compound	space group	system	method	calculated widest gap near the Fermi level [eV]	calculated gap between filled and empty levels [eV]
Ga7AlP3As5	Cm, #8	Te substitutional on As (Te_As) (site 4 of 5), 1 in 10	HSE06	1.606	0.000